First-principles data

Calculations on the Te-Au pair (Te(Si)–Au(Si)) in Si (elemental silicon) (charge-state-specific ground-state geometry) with HSE06 (remark: a charge isn't stable at this strain) yield a charge transition level ε(0/-1) relative to the VBM at -2% biaxial strain in the (001) plane, most favorable defect orientation of 0.903 eV and a charge transition level ε(0/-1) relative to the VBM at +2% biaxial strain in the (001) plane, most favorable defect orientation of 0.845 eV. With HSE06, we obtain for the H-Al pair (Hᵢ–Al(Zn)) in ZnTe (zinc telluride) (charge-state-specific ground-state geometry) (remark: the pair may not be bound; it may have changed its form; not checked against measurements) a charge transition level ε(+2/0) relative to the VBM at -2% biaxial strain in the (001) plane, most favorable defect orientation of 0.379 eV.